Within HSE06 hybrid DFT, the Ba_Hf-Li_i associate in baddeleyite-type HfO2 (charge 0, spin 1/2, about C1 symmetry, nucleus: O with 1 O at 2.06 Å and 3 Hf at 2.13 to 2.30 Å, with the most spin) (remark: this charge is never the stable one) is found to have a smallest-magnitude principal value of the ¹⁷O hyperfine tensor of 19.8 MHz, a ¹⁷O HFC principal value Aii (second largest in magnitude) of 21.5 MHz, a ¹⁷O principal hyperfine coupling constant (largest in magnitude) of -276 MHz and a core contribution to the ¹⁷O Fermi contact term of 85.0 MHz. The C_O-F_O associate in HfZrO4 in Pc, No. 7 (polar orthorhombic phase, Hf and Zr in alternate (001) planes, charge 0, spin 1/2, on the O site with 1 Hf and 2 Zr at a mean 2.11 Å and the O site with 2 Hf and 2 Zr at a mean 2.19 Å, about C1 symmetry, nucleus: O with 2 Hf at 2.12 to 2.23 Å and 2 Zr at 2.15 to 2.27 Å, 2.55 Å from the atom with the most spin) was studied in HSE06 hybrid DFT (remark: this charge is never the stable one), where its smallest-magnitude principal value of the ¹⁷O hyperfine tensor equals -14.4 MHz, its ¹⁷O HFC principal value Aii (second largest in magnitude) equals -14.5 MHz, its ¹⁷O principal hyperfine coupling constant (largest in magnitude) equals -39.7 MHz and its core contribution to the ¹⁷O Fermi contact term equals 6.45 MHz. Within HSE06 hybrid DFT, the V_Al-H_i associate in theta-Al2O3 (charge -1, spin 1/2, on the Al site with 4 O at a mean 1.77 Å, about Cs symmetry, nucleus: O with 4 Al at 1.80 to 2.02 Å, 2.61 Å from the atom with the most spin, mean of 2 alike) is found to have a smallest-magnitude principal value of the ¹⁷O hyperfine tensor of -1.48 MHz, a ¹⁷O HFC principal value Aii (second largest in magnitude) of -1.53 MHz, a ¹⁷O principal hyperfine coupling constant (largest in magnitude) of -18.7 MHz and a core contribution to the ¹⁷O Fermi contact term of 4.39 MHz. Cu_Hf in zircon-type HfSiO4 (charge +1, spin 2, about C1 symmetry, nucleus: O with 1 Si at 1.67 Å and 1 Hf at 2.15 Å, 2.94 Å from the atom with the most spin) was studied in HSE06 hybrid DFT (remark: a lower, rearranged state exists), where its smallest-magnitude principal value of the ¹⁷O hyperfine tensor equals 16.5 MHz, its ¹⁷O HFC principal value Aii (second largest in magnitude) equals 17.3 MHz, its ¹⁷O principal hyperfine coupling constant (largest in magnitude) equals -70.6 MHz and its core contribution to the ¹⁷O Fermi contact term equals 24.6 MHz. The Ga_Si-Li_i associate in alpha-quartz SiO2 (charge -1, spin 1/2, about C1 symmetry, nucleus: O with 2 Si at 1.60 to 1.61 Å, 3.35 Å from the atom with the most spin) was studied in HSE06 hybrid DFT (remark: this charge is never the stable one), where its smallest-magnitude principal value of the ¹⁷O hyperfine tensor equals -30.1 MHz, its ¹⁷O HFC principal value Aii (second largest in magnitude) equals -30.2 MHz, its ¹⁷O principal hyperfine coupling constant (largest in magnitude) equals -36.0 MHz and its core contribution to the ¹⁷O Fermi contact term equals 0.80 MHz. Within HSE06 hybrid DFT, the C_O-Hf_Zr associate in monoclinic ZrO2 in P21/c, No. 14 (charge +3, spin 1/2, on the O site with 3 Zr at a mean 2.09 Å, about C1 symmetry, nucleus: O with 4 Zr at 2.10 to 2.32 Å, 4.22 Å from the atom with the most spin) is found to have a smallest-magnitude principal value of the ¹⁷O hyperfine tensor of -4.85 MHz, a ¹⁷O HFC principal value Aii (second largest in magnitude) of -4.93 MHz, a ¹⁷O principal hyperfine coupling constant (largest in magnitude) of -11.4 MHz and a core contribution to the ¹⁷O Fermi contact term of 1.58 MHz. Ni_Y in bixbyite Y2O3 (charge -2, spin 1/2, on the Y site with 6 O at a mean 2.28 Å, about C1 symmetry, nucleus: O with 3 Y at 2.16 to 2.22 Å, 2.95 Å from the atom with the most spin) was studied in HSE06 hybrid DFT, where its smallest-magnitude principal value of the ¹⁷O hyperfine tensor equals -2.57 MHz, its ¹⁷O HFC principal value Aii (second largest in magnitude) equals -2.68 MHz, its ¹⁷O principal hyperfine coupling constant (largest in magnitude) equals -8.61 MHz and its core contribution to the ¹⁷O Fermi contact term equals 1.35 MHz. The C_O-Sn_Ga associate in beta-Ga2O3 (charge 0, spin 1/2, on the Ga site with 6 O at a mean 2.00 Å and the O site with 3 Ga at a mean 1.87 Å, about Cs symmetry, nucleus: O with 3 Ga at 1.84 to 1.97 Å, 2.95 Å from the atom with the most spin) was studied in HSE06 hybrid DFT (remark: this charge is never the stable one), where its smallest-magnitude principal value of the ¹⁷O hyperfine tensor equals -9.84 MHz, its ¹⁷O HFC principal value Aii (second largest in magnitude) equals -9.87 MHz, its ¹⁷O principal hyperfine coupling constant (largest in magnitude) equals -24.5 MHz and its core contribution to the ¹⁷O Fermi contact term equals 3.79 MHz. Co_Ti in anatase (TiO2) (charge 0, spin 1/2, about C2v symmetry, nucleus: O with 3 Ti at 1.93 to 1.98 Å, 3.83 Å from the atom with the most spin, mean of 4 alike) was studied in HSE06 hybrid DFT (remark: a lower, rearranged state exists), where its smallest-magnitude principal value of the ¹⁷O hyperfine tensor equals -0.06 MHz, its ¹⁷O HFC principal value Aii (second largest in magnitude) equals -0.16 MHz, its ¹⁷O principal hyperfine coupling constant (largest in magnitude) equals -2.58 MHz and its core contribution to the ¹⁷O Fermi contact term equals 0.58 MHz. Within HSE06 hybrid DFT, Au on Mg's site in MgO in Fm-3m (charge +2, spin 1/2, about D4h symmetry, nucleus: O with 1 Au at 2.02 Å and 5 Mg at 2.15 to 2.26 Å, 2.02 Å from the atom with the most spin, mean of 4 alike) is found to have a smallest-magnitude principal value of the ¹⁷O hyperfine tensor of -2.64 MHz, a ¹⁷O HFC principal value Aii (second largest in magnitude) of -2.91 MHz, a ¹⁷O principal hyperfine coupling constant (largest in magnitude) of -18.6 MHz and a core contribution to the ¹⁷O Fermi contact term of 3.69 MHz. Within HSE06 hybrid DFT, the Al_Si-H_i associate in ZrSiO4 in I41/amd, No. 141 (charge -1, spin 1/2, about C1 symmetry, nucleus: O with 1 Si at 1.61 Å and 2 Zr at 2.21 to 2.22 Å, 2.22 Å from the atom with the most spin) (remark: this charge is never the stable one) is found to have a smallest-magnitude principal value of the ¹⁷O hyperfine tensor of 3.24 MHz, a ¹⁷O HFC principal value Aii (second largest in magnitude) of 7.45 MHz, a ¹⁷O principal hyperfine coupling constant (largest in magnitude) of 7.94 MHz and a core contribution to the ¹⁷O Fermi contact term of 0.34 MHz.